DFT results

Compound	Space group	Case	Method	Vertical relaxation of surface barium (negative towards the centre of the slab) [angstrom]	Vertical relaxation of surface platinum (negative towards the centre of the slab) [angstrom]
barium platinum germanide (BaPtGe<sub>3</sub>)	I4mm, #107	(100) surface plane, outermost layer BaPtGe<sub>3</sub>, subsurface BaPtGe<sub>3</sub>	DFT-r2SCAN	0.10	-0.28